We ran ωB97M-V//r²SCAN+rVV10 on the reaction Al* + 3 F* + 2 Si(CH3)3(OCH3)(g) → Al vacancy + AlF(OCH3)2(g) + 2 SiF(CH3)3(g) at a top Al atom (originally bonded to 3 O and 3 F) on F-terminated α-Al2O3(0001) (15.3 F/nm²) (1.37 nm² cell) (remark: r2SCAN+rVV10 missed its lab check on which materials etch) and found that its total reaction energy per atom removed is 4.60 eV.
When the reaction Y* + 3 F* + H(Me2amd)(g) → Y vacancy + YF2(Me2amd)(g) + HF(g) (Me2amd = N,N'-dimethylacetamidinate) at a top Y atom (originally bonded to 8 F) on YF3(010) (1.66 nm² cell) is calculated with HSE06-D3(BJ)//r²SCAN+rVV10 (remark: r2SCAN+rVV10 missed its lab check on which materials etch), the total reaction energy per atom removed is 5.89 eV.